With a collision-limit estimate on ωB97M(2)//PBE0-D3(BJ), we obtain for the gas-phase reaction AlMe2(NMe2) → AlMe2 + NMe2 (remark: not checked against measurements) a log10(k∞,max/s⁻¹) at 200 °C of -25.1, a log10(k∞,max/s⁻¹) at 300 °C of -17.3 and a log10(k∞,max/s⁻¹) at 400 °C of -11.9. Calculations on an S atom (bonded to 3 Co of the surface) of reacted H2S (split into S (on Co) and 2 × H (on Co)) on clean Co(0001) surface (surface coverage 1.19 nm⁻²) with RPBE ΔSCF on r2SCAN+rVV10 geometries (remark: other products may be lower) yield a S 2p3/2 core-electron binding energy (CEBE) from E$_{F}$ on a scale anchored to one measured line of 160.99 eV. Calculations on gaseous Co(allyl)(CO) (name: (allyl)(carbonyl)cobalt) with ωB97M-V//ωB97X-D3(BJ) yield a contribution of cobalt 3d atomic orbitals to the molecular orbital holding the excess electron in the relaxed anion of 95 % and a root-mean-square radius of the excess electron's orbital at the optimized anion geometry of 0.8 Å. Calculations on CH$_{3}$NHCHCH adsorbed on the Co/Si termination of CoSi(100) with r2SCAN+rVV10//rev-vdW-DF2 (remark: the same calculation in rev-vdW-DF2 missed its lab check; the slab's lower magnetic state isn't used) yield a formation energy w.r.t. CH$_{4}$(g) + NH$_{3}$(g) + H$_{2}$(g) of 2.88 eV. With PBEsol (partly with r2SCAN force constants) + T-matrix and Boltzmann transport, we obtain for Cd on C's site in 3C-SiC (F-43m) (charge +1, 3 unpaired electrons, no free-carrier scattering, 1e20 defects/cm³) (remark: the same calculation in r2SCAN missed its lab check on dopants that give free carriers; leaves out scattering by the defect's spin or reorientation; from a small supercell, whose images affect the defect strongly) a mode-averaged phonon scattering rate at 2 THz due solely to defect-induced mass disorder of 1.3 ns⁻¹, a mode-averaged phonon scattering rate at 3 THz due solely to defect-induced mass disorder of 11 ns⁻¹, a mode-averaged phonon scattering rate at 4 THz due solely to defect-induced mass disorder of 89 ns⁻¹, a mode-averaged phonon scattering rate at 6 THz due solely to defect-induced mass disorder of 240 ns⁻¹, a mode-averaged phonon scattering rate at 8 THz due solely to defect-induced mass disorder of 77 ns⁻¹ and a mode-averaged phonon scattering rate at 12 THz due solely to defect-induced mass disorder of 85 ns⁻¹. With r2SCAN on r2SCAN+rVV10 geometries, we obtain for a Si atom (bonded to 2 N and 2 C) of intact adsorbed SiMe2(NMe2)2 on bare RuAl(110) (coverage 1.00 per nm²) (remark: the hole is probably overscreened in this small cell) a Si Bader charge (core-hole state, incl. hole charge) of 2.23 e and an increase in the adsorbate's Bader electron population with the core hole (an overestimate of the charge transfer) of 0.49. With PBEsol + Boltzmann transport with a constant relaxation time, we obtain for In$_{3}$Te$_{4}$ (R$\bar{3}$m) (structure optimized with r2SCAN) (remark: the same calculation in r2SCAN missed its lab check on Hall coefficients for a constant mean free path; without dispersion, so weakly bound layers or chains may lie too far apart; so anisotropic that a polycrystal's value can lie far from the mean) an ordinary R$_{H}$ (B ∥ a, B → 0, 295 K) of -24.5 ×10⁻¹⁰ m³/C, an ordinary weak-field Hall coefficient at 295 K with the field along the c axis (negative for electron-like carriers) of -13.8 ×10⁻¹⁰ m³/C and a direction-averaged initial slope dρ_H/dB of the ordinary Hall resistivity at 295 K (negative if electron-like) of -20.9 ×10⁻¹⁰ m³/C. Calculations on gaseous InMe2(OMe) (name: methoxodimethylindium) with binary-encounter-Bethe (BEB) theory on Hartree-Fock orbitals with an ωB97M-V threshold (remark: not checked against measurements) yield a total electron-impact ionization cross section at 70 eV of 14.4 Å², a total electron-impact ionization cross section at 100 eV of 14.2 Å², a total electron-impact ionization cross section at 200 eV of 11.6 Å², a total electron-impact ionization cross section at 500 eV of 7.06 Å² and a total electron-impact ionization cross section at 1000 eV of 4.35 Å². Calculations on a surface Co atom (bonded to 7 Si, and to Mo of the adsorbate; 0.5 Å below the adsorbate-free surface's top heavy atom) beside intact adsorbed MoO2Cl2 on CoSi$_{2}$(111) (bare, Si-Co-Si termination) (surface coverage 0.91 nm⁻²) with PBEsol ΔSCF on r2SCAN+rVV10 geometries (remark: its lab check passed, but had no case like this; partly dissociated, with a bond stretched by over 18%) yield an E$_{B}$(Co 2p3/2) − E$_{B}$(substrate Co 2p3/2) of -0.10 eV. With LAK + Landauer transport, we obtain for the Σ27 (115)[1-10] symmetric tilt grain boundary in CsCl-type IrAl (remark: the same calculation in r2SCAN missed its lab check on pure metals' clean boundaries) a specific resistance of 11.8 fΩ m², a mean electron reflectivity of 77.1 % and an area-normalized Landauer conductance of 0.06538 ×10¹⁵ S/m². Calculations on H$_{2}$SO$_{4}$-induced splitting of In(OH)$_{2}$(H$_{2}$O)-PH$_{2}$ (InP model cluster) at its In–P bond under aqueous conditions (with 3 extra waters treated explicitly, 1 mol L⁻¹ preassembled etchant, metal first coordinates the incoming group) with LC-ωPBE-D3(BJ)/SMD//B3LYP-D4 (remark: this method missed its lab check; includes the metal's uptake of water; the metal may hold too few waters) yield a ΔG(separated reactants → product complex) at 25 °C of -74.7 kJ mol⁻¹. With DD-PBE0 on HSE06 geometries, we obtain for a platinum atom occupying a silicon lattice site in β-Si$_{3}$N$_{4}$ (charge +1, spin 1/2, about Cs symmetry, nucleus: Si with 4 N at 1.72 to 1.75 Å, 2.98 Å from the atom with the most spin, mean of 2 alike) (remark: the isotropic part lacks core polarization) a ²⁹Si isotropic hyperfine coupling constant of -6.06 MHz and an axial component b of the ²⁹Si hyperfine tensor (A∥ = a + 2b) of -0.83 MHz. With r2SCAN, we obtain for Pd segregated at the Σ5 (210)[001] symmetric tilt grain boundary in fcc Cu (A = 0.86 nm² per solute) (remark: not checked against measurements) a surface segregation energy from a substitutional site in bulk Cu, solute left at its as-cleaved site (negative if bound) of -0.06 eV. Calculations on orthorhombic antipolar HfO$_{2}$ (space group No. 61, Pbca) containing boron on 6.25% of its cation sites and charge-balancing oxygen vacancies on 1.56% of its O sites (fully relaxed, single Hf$_{30}$B$_{2}$O$_{63}$ SQS) with r2SCAN+rVV10 (remark: not checked against measurements) yield a smallest pseudocubic lattice constant of 5.024 Å, an intermediate pseudocubic lattice parameter of 5.029 Å and a longest cell edge in the pseudocubic setting of 5.202 Å. With r2SCAN+rVV10, we obtain for an inhibitor layer of bis(dimethylamino)dimethylsilane (bound by SiMe2(NMe2)2 → SiC6H17N2* + ½ H2) on bare Mo(110) (1.54 nm² cell) (remark: this method missed its lab check on layers' densities and losses) a reaction energy per added molecule from 0 to 0.7 per nm² of -2.08 eV and a reaction energy per added molecule from 0.7 to 1.3 per nm² of -1.49 eV. With ωB97X-D3(BJ), we obtain for the homogeneous gas reaction in which PtCl2(CO) oxidatively adds SiH2Cl2 to afford PtH(SiHCl2)Cl2(CO) a net charge on the Pt atom in reactant 1 by Hirshfeld partitioning of 0.41 e, a length of the reacting Si–H bond in the second reactant of 1.47 Å, a BO_Mayer(Si–H) of the reacting bond in reactant 2 of 0.94 and a Hirshfeld atomic charge q(Si) in the second reactant of 0.35 e. With ωB97M-V//r2SCAN+rVV10, we obtain for the reaction MgCl2(TMEDA)* + 2 H* (on O) → Mg vacancy holding 2 H + MgCl2(TMEDA)(g) (TMEDA = tetramethylethylenediamine) at a top Mg atom (originally bonded to 5 O) on bare MgO(100) surface (A = 1.41 nm² per surface cell) (remark: not checked against measurements; a state may be metastable) an energy cost of releasing the etch product from the surface into the gas phase of 2.12 eV. Calculations on SiI2CH3 adsorbed on Si-terminated ZrSi2(021) (axes c < a < b) with RPBE//rev-vdW-DF2 (remark: the same calculation in rev-vdW-DF2 missed its lab check) yield a formation energy w.r.t. CH$_{4}$(g) + SiH$_{4}$(g) + HI(g) + H$_{2}$(g) of -1.21 eV. With r2SCAN, we obtain for wurtzite AlN alloyed with Cr at 16.7% of the cation sites (zero stress, one Al$_{40}$Cr$_{8}$N$_{48}$ special quasirandom structure (SQS), single-domain) (remark: not checked against measurements; the gap is narrow, which makes responses unsure) an e33 piezoelectric coefficient of 1.59 C/m², an e31 piezoelectric coefficient of -0.48 C/m², an e15 piezoelectric coefficient of -0.15 C/m² and a thin-film piezoelectric stress constant e31,f (clamped) of -1.20 C/m². With scalar-relativistic CCSD(T), we obtain for an isolated neutral He–Be atom pair (lowest-energy electronic solution found, classical scattering integral over the repulsive part of the pair potential, energy as E$_{CM}$) (remark: not checked against measurements) a momentum-transfer cross section at 100 eV of 0.545 Å², a momentum-transfer cross section at 300 eV of 0.187 Å² and a momentum-transfer cross section at 1000 eV of 0.0422 Å². With ωB97M-V//r2SCAN+rVV10, we obtain for the reaction HfI2* + F* + SiI4(g) → HfI3* + SiFI3(g) at a top Hf atom (originally bonded to 6 F) on HfF$_{4}$ surface with (100) orientation (A = 1.52 nm² per surface cell) (remark: not checked against measurements; a state may be metastable) an energy change on ligand uptake of 0.37 eV. Calculations on diffusion of the Sc vacancy along the coincidence interface of Al3Sc(111) with Si-terminated 3C-SiC(111) (4:13 coincidence cell, rotation angle 13.9°, SiC strained by 4.1% and 4.1%) with PBEsol (remark: the same calculation in r2SCAN missed its lab check; an idealized interface) yield an energy change on moving the defect from bulk Al$_{3}$Sc to the boundary (negative if energetically favourable) of -0.41 eV. Calculations on an O atom (bonded to 2 In and 2 Zn; 3.54 Å from the defect) at interstitial H (charge +1; as a hydroxyl; nearest metals Zn at 2.4 Å, Zn at 2.4 Å, In at 2.7 Å, In at 2.8 Å and In at 2.8 Å) in non-crystalline In–Ga–Zn oxide with [In]:[Ga]:[Zn] = 2:1:3 with HSE06 on r2SCAN geometries (remark: such values missed their lab check; a learned potential made the glass) yield a NQCC C_Q for ¹⁷O of 2.78 MHz. With r2SCAN+rVV10, we obtain for an O atom (bonded to O and 2 Hf of the surface) of adsorbed atomic O on a-HfO$_{2}$ functionalized with OH at 6.7 groups/nm² (surface coverage 0.84 nm⁻²) (remark: one small patch, and a learned potential made the glass; a bond of the surface opens) a d(O_ads–O_surf) of 1.47 Å, a shortest O–Hf_surf bond distance of 2.15 Å, a maximum O–Hf bond distance to the substrate of 2.18 Å and a height above the topmost non-hydrogen atom of the adsorbate-free surface of -2.2 Å. Calculations on gaseous Ru(C6H6)(chd) (chd: 1,3-cyclohexadiene) with PBE0-D3(BJ) yield a shortest center-to-ligand Ru-C distance of 2.120 Å, a maximum Ru-C distance between the central atom and its ligands of 2.226 Å, an IAO net atomic charge on the central ruthenium atom of 0.58 e and a Bader partial charge on the Ru centre of 0.62 e. With HSE06, we obtain for interstitial H atom in the vicinity of the a-Al$_{2}$O$_{3}$/a-In$_{3}$GaZn$_{2}$O$_{8}$ interface (depth of 3.6 Å in amorphous In$_{3}$GaZn$_{2}$O$_{8}$ from interface 2, 1 O neighbor(s) in charge state +1, 1 In and 1 Zn neighbor(s) in charge state -1) (remark: one site in one model) a net spin polarization N↑ − N↓ in charge state +1 of 0.00 Bohr magnetons, a shortest bond length of the H atom, to O, charge state +1 of 0.994 Å and an intrinsic atomic orbital (IAO) partial charge of H in charge state +1 of 0.36 e. Calculations on the reaction cyclo[CCHCCHCH]* → CHCCHCHC* on N-terminated ε-TaN(10-11) with rev-vdW-DF2 yield a r‡(C–C), breaking bond of 2.26 Å, a magnitude of the imaginary frequency at the transition state in the rigid-slab approximation of 264 cm-1, a Q$_{ads}$^TS (Bader, net) of -1.60 e and a ΔE$_{ZPE}$‡ for the forward reaction of -0.08 eV. With r2SCAN+rVV10, we obtain for the etch step HBr(g) → Br (on 3 In) + H (on 1 O) (HBr splitting its H-Br bond, starting over In and O) on fluorinated bixbyite In2O3(111), with 3.4 bridging F per nm² (1.78 nm² cell) (remark: charges from the smooth valence density) a Σq_Bader (gas-derived atoms, products adsorbed) of 0.08 e. With r2SCAN with HSE06 band edges + a polaron self-interaction correction, we obtain for Al on Y's site in cubic Y2O3 (Ia-3) (on the 8a site with 6 O neighbours at a mean 2.28 Å) (remark: the host's gap may be too narrow; the carriers probably lie mostly on the host's atoms) a charge-state transition level (+/0) referenced to the VBM of 1.07 eV and a charge-state transition level (+/0) under the CBM of 4.58 eV. With r2SCAN on r2SCAN+rVV10 geometries, we obtain for a surface Al atom (bonded to 6 Ni and 4 Al, and to Ni of the adsorbate; level with the adsorbate-free surface's top heavy atom) beside reacted Ni(CO)4 (split into C3NiO3 (on Al and Ni) and CO (on Ni)) on bare NiAl(110) surface (surface coverage 1.08 nm⁻²) (remark: other products may be lower) a Q$_{Bader}$ of Al (ground state) of 1.58 e and an Al Bader charge (core-hole state, incl. hole charge) of -0.05 e. Calculations on the gas-phase dissociative ionization e⁻ + Sb(vinyl)Cl2 → SbCl2 + C2H3⁺ + 2 e⁻ with CCSD(T)//ωB97X-D3(BJ) (remark: not checked against measurements) yield a thermochemical threshold at 0 K of 11.46 eV. With HSE06, we obtain for interstitial O in amorphous In-Ga-Zn oxide (In:Ga:Zn = 4:1:1) (at a site where it rests at charge 0 as a peroxide ion, with O bonded to Ga at 1.89 Å, In at 2.26 Å, and O bonded to Zn at 1.98 Å, In at 2.21 Å, Ga at 2.21 Å) (remark: a learned potential made the glass; not checked against measurements, and a related check on crystals missed; a single hole may be bound too weakly; one site in one model; includes a lasting rearrangement of the glass) a charge-state transition level (0/−) under the CBM of 1.15 eV, a charge-state transition level (−/2−) under the CBM of 0.95 eV, a charge-state transition level (0/−) referenced to the VBM of 1.21 eV and a charge-state transition level (−/2−) referenced to the VBM of 1.42 eV.